compound  space group  theory  result
rock-salt VN  Fm-3m  r2SCAN  maximum integrated spin magnetization within an atomic sphere 1.05 Bohr magnetons
Ba3CoMn2O9  C2/m, no. 12  r²SCAN+U  B0 120 GPa
Cr2Rh3Pt3  Pmmm  r2SCAN  Drude plasma energy ħΩ_p 5.23 eV; vF,rms 3.87 ×10⁵ m/s; ρλ 7.59 ×10⁻¹⁶ Ω m²; minimum plasma frequency 4.65 eV; Drude plasma energy (maximum over directions) 5.54 eV; best-axis ρλ 6.88 ×10⁻¹⁶ Ω m²
Ba2LaUS6  P2_1/c, no. 14  r²SCAN+rVV10  magnitude of the U spin magnetic moment with spin-orbit coupling 1.07 Bohr magnetons
Y3PtAg2  P-3m1  r2SCAN  elastic stiffness constant C11 132 GPa; elastic stiffness constant C12 70.3 GPa; elastic stiffness constant C13 62.2 GPa; elastic stiffness constant C33 132 GPa; elastic stiffness constant C44 34.0 GPa; elastic stiffness constant C14 -0.1 GPa
Cs3SbSe4  Pnma, no. 62  r²SCAN+rVV10 shifted to the HSE06 gap  theoretical E_onset − Eg 0.18 eV; direct-transition absorption onset at α = 10 × 10⁴ cm⁻¹ 2.86 eV; 589 nm absorption coefficient due to k-conserving transitions 0.00 per μm; ideal solar cell efficiency η (thickness L = 0.5 μm, direct absorption) 8.0 %
La3HfPd12  P4/mmm, no. 123  r2SCAN  n(La 5d) per atom summed over filled states 2.2; barycentre of the filled part of the La 5d band referenced to the Fermi energy -3.03 eV; n(La 4f) per atom summed over filled states 0.3; barycentre of the filled part of the La 4f band referenced to the Fermi energy -2.57 eV; n(Hf 5d) per atom summed over filled states 2.7; barycentre of the filled part of the Hf 5d band referenced to the Fermi energy -3.35 eV
Ca5MnS6  C2/m, no. 12  r2SCAN  elastic stiffness constant C46 6.4 GPa
Ca2Mg4Zn3  C2/m, no. 12  r2SCAN  interband ε2 at 0.5 eV 70; interband ε2 at 0.75 eV 57; interband ε2 at 1 eV 55; interband ε2 at 1.25 eV 46; interband ε2 at 1.5 eV 39; interband ε2 at 2 eV 18
ZrTa3N6  P21/m  r2SCAN  mean Bader atomic volume of zirconium 10.6 Å³; mean Bader atomic volume of tantalum 9.8 Å³; mean Bader atomic volume of nitrogen 11.6 Å³
YAgAl  Pnma, no. 62  r2SCAN  density of states at the Fermi level 0.51 per eV per atom
YPd12Bi3  P4/mmm  r2SCAN  n(Y 4d) per atom summed over filled states 1.9; barycentre of the filled part of the Y 4d band referenced to the Fermi energy -3.09 eV; n(Pd 4d) per atom summed over filled states 9.3; barycentre of the filled part of the Pd 4d band referenced to the Fermi energy -2.92 eV; n(Bi 6s) per atom summed over filled states 1.7; barycentre of the filled part of the Bi 6s band referenced to the Fermi energy -11.52 eV
C12H14CoN4O6S2  P2_1/c, no. 14  r²SCAN+rVV10  size of the S NMR quadrupolar coupling CQ 36.3 MHz; highest S NQR frequency 18.2 MHz
Sr4ZrTi3O12  Pmmm, no. 47  r2SCAN  volume per atom 12.5 Å3/atom
Sr2TiVO6  C2/m, no. 12  r²SCAN+U  n(Ti 3d) per atom summed over filled states 2.0; normalized first moment of the occupied Ti 3d projected density of states about the VBM -4.72 eV; n(V 3d) per atom summed over filled states 2.9; normalized first moment of the occupied V 3d projected density of states about the VBM -4.05 eV; n(O 2p) per atom summed over filled states 5.1; normalized first moment of the occupied O 2p projected density of states about the VBM -3.74 eV
C20H6F12O12S4  P-1, no. 2  r²SCAN+rVV10  n(S 3p) per atom summed over filled states 1.4; normalized first moment of the occupied S 3p projected density of states about the VBM -7.82 eV; n(F 2p) per atom summed over filled states 5.0; normalized first moment of the occupied F 2p projected density of states about the VBM -7.00 eV